Crystal  Symmetry  Method  Result
Nb$_2$S  P4/nmm  rVV10  electronic density of states near the Fermi level (within about 0.4 eV) 0.627 states/eV per atom; highest phonon frequency at q = 0 for the cell used in the calculation 323.0 cm⁻¹
Ga$_2$B$_5$As$_2$Sb$_5$  R3m  PBEsol  electronic density of states near the Fermi level (within about 0.4 eV) 0.172 states/eV per atom